Simulation summary

| Compound | Space group | Theory | Result |
|---|---|---|---|
| Ti5Si4 | P4_12_12 | r2SCAN | mean on site force constant (Ti) 188 N/m; mean on site force constant (Si) 192 N/m |
| PdGeS | Pca2_1 | r2SCAN | mean on site force constant (Pd) 203 N/m; mean on site force constant (Ge) 170 N/m; mean on site force constant (S) 160 N/m |
| C12H14CuN4O5 | C2 | r2SCAN+rVV10 | mean on site force constant (Cu) 211 N/m; mean on site force constant (C) 823 N/m; mean on site force constant (O) 449 N/m; mean on site force constant (N) 751 N/m; mean on site force constant (H) 245 N/m |
| Hf5Ge4 | Pnma | r2SCAN | mean on site force constant (Hf) 179 N/m; mean on site force constant (Ge) 166 N/m |
| hexagonal MnScO3 | - | r2SCAN+U | mean on site force constant (Mn) 308 N/m; mean on site force constant (Sc) 215 N/m; mean on site force constant (O) 209 N/m |
| HfV2Ga4 | I4/mmm | r2SCAN | mean on site force constant (Hf) 147 N/m; mean on site force constant (V) 180 N/m; mean on site force constant (Ga) 145 N/m |
| MnTe2O5 | P4_2/nbc | r2SCAN+U | mean on site force constant (Mn) 128 N/m; mean on site force constant (Te) 427 N/m; mean on site force constant (O) 203 N/m |
| MnO2 | P42/m | r2SCAN+U | mean on site force constant (Mn) 461 N/m; mean on site force constant (O) 258 N/m |
| KLaPdO3 | C2/m | r2SCAN | mean on site force constant (K) 44 N/m; mean on site force constant (La) 186 N/m; mean on site force constant (Pd) 311 N/m; mean on site force constant (O) 143 N/m |
| Ca5Se4S | Immm | r2SCAN+rVV10 | mean on site force constant (Ca) 83 N/m; mean on site force constant (Se) 91 N/m; mean on site force constant (S) 81 N/m |
| CuAuIn2S4 | Fmm2 | r2SCAN | mean on site force constant (Cu) 60 N/m; mean on site force constant (Au) 102 N/m; mean on site force constant (In) 139 N/m; mean on site force constant (S) 139 N/m |
| GaTeCl | Pnnm | r2SCAN+rVV10 | mean on site force constant (Ga) 157 N/m; mean on site force constant (Te) 127 N/m; mean on site force constant (Cl) 79 N/m |
| MgV2O2F8 | C2/m | r2SCAN+rVV10 | mean on site force constant (Mg) 179 N/m; mean on site force constant (V) 763 N/m; mean on site force constant (O) 337 N/m; mean on site force constant (F) 159 N/m |
| Ca3ScRhO6 | R-3c | r2SCAN | mean on site force constant (Ca) 117 N/m; mean on site force constant (Sc) 282 N/m; mean on site force constant (Rh) 582 N/m; mean on site force constant (O) 178 N/m |
| KNiGa2(PO4)3·2H2O | C2/c | r2SCAN+U | mean on site force constant (K) 18 N/m; mean on site force constant (Ni) 197 N/m; mean on site force constant (Ga) 350 N/m; mean on site force constant (H) 268 N/m; mean on site force constant (P) 1025 N/m; mean on site force constant (O) 395 N/m |
| BaMn2V2O8 | I4_1/acd | r2SCAN+U | mean on site force constant (Ba) 83 N/m; mean on site force constant (Mn) 137 N/m; mean on site force constant (V) 768 N/m; mean on site force constant (O) 218 N/m |